{"compound": "Al4Ni3(001) surface", "space_group": "C2/m, no. 12", "system": "t_film = 12.4 Å", "method": "MEAM (force field)", "E_surf [J m-2]": 1.86}
{"compound": "NbCd3", "space_group": "Pm-3m", "system": "(111) surface, 12.2 Å film", "method": "BLYP", "E_vac − EF [eV]": 3.43}